Calculated properties

DFT-r2SCAN gives Al4 Cu2 Y3 in C2/m a shear modulus μ of 56.2 GPa, an E-modulus of 137 GPa, a Poisson coefficient of 0.22, a mass density of 4.58 g/cm^3, a bulk modulus of 78.2 GPa and a universal anisotropy index A^U of 0.32.
DFT-r2SCAN predicts that Cd5 Rh2 in Pbam has a shear modulus μ of 35.0 GPa, an E-modulus of 94.5 GPa, a Poisson coefficient of 0.35, a mass density of 9.65 g/cm^3, a bulk modulus of 104 GPa and a universal anisotropy index A^U of 0.21.
DFT-r2SCAN predicts that ordered LaIn$_{0.5}$Al$_{2.5}$ in Amm2 has a shear modulus μ of 39.0 GPa, an E-modulus of 97.1 GPa, a Poisson coefficient of 0.24, a mass density of 4.71 g/cm^3, a bulk modulus of 62.6 GPa and a universal anisotropy index A^U of 1.3.
DFT-r2SCAN gives Ca2 Ga1 Zn1 in Fm-3m a shear modulus μ of 26.8 GPa, an E-modulus of 65.9 GPa, a Poisson coefficient of 0.23, a mass density of 3.68 g/cm^3, a bulk modulus of 40.4 GPa and a universal anisotropy index A^U of 1.8.
DFT-r2SCAN gives Ba2Pd3AgGe4 in P-4m2 a shear modulus μ of 29.2 GPa, an E-modulus of 78.0 GPa, a Poisson coefficient of 0.33, a mass density of 7.66 g/cm^3, a bulk modulus of 78.1 GPa and a universal anisotropy index A^U of 0.83.
DFT-r2SCAN gives Ca2 In1 Zn1 in Fm-3m a shear modulus μ of 21.9 GPa, an E-modulus of 55.0 GPa, a Poisson coefficient of 0.26, a mass density of 4.07 g/cm^3, a bulk modulus of 37.7 GPa and a universal anisotropy index A^U of 2.9.
DFT-r2SCAN gives Cu1 F1 Nb2 O6 Sr1 in I-4m2 a shear modulus μ of 45.4 GPa, an E-modulus of 119 GPa, a Poisson coefficient of 0.31, a mass density of 5.16 g/cm^3, a bulk modulus of 89.2 GPa and a universal anisotropy index A^U of 0.95.
DFT-r2SCAN gives Pd3Cu3Al2 in Pmmm a shear modulus μ of 65.3 GPa, an E-modulus of 174 GPa, a Poisson coefficient of 0.33, a mass density of 8.83 g/cm^3, a bulk modulus of 169 GPa and a universal anisotropy index A^U of 1.1.
DFT-r2SCAN predicts that La5AgPb3 in P63/mcm has a shear modulus μ of 26.2 GPa, an E-modulus of 67.0 GPa, a Poisson coefficient of 0.28, a mass density of 8.06 g/cm^3, a bulk modulus of 49.3 GPa and a universal anisotropy index A^U of 0.11.
DFT-r2SCAN gives Al2 Au2 Pd1 in Cmc2$_{1}$ a shear modulus μ of 33.8 GPa, an E-modulus of 93.5 GPa, a Poisson coefficient of 0.39, a mass density of 11.5 g/cm^3, a bulk modulus of 133 GPa and a universal anisotropy index A^U of 0.63.
r2SCAN+U+rVV10 gives C$_{2}$H$_{14}$CuF$_{8}$N$_{2}$O$_{4}$V$_{2}$ in P-1 a shear modulus μ of 15.8 GPa, an E-modulus of 42.0 GPa, a Poisson coefficient of 0.33, a mass density of 2.58 g/cm^3, a bulk modulus of 37.1 GPa and a universal anisotropy index A^U of 1.9.
DFT-r2SCAN predicts that Ga2 O7 Si2 in P2$_{1}$/c has a shear modulus μ of 71.1 GPa, an E-modulus of 181 GPa, a Poisson coefficient of 0.27, a mass density of 4.24 g/cm^3, a bulk modulus of 121 GPa and a universal anisotropy index A^U of 0.38.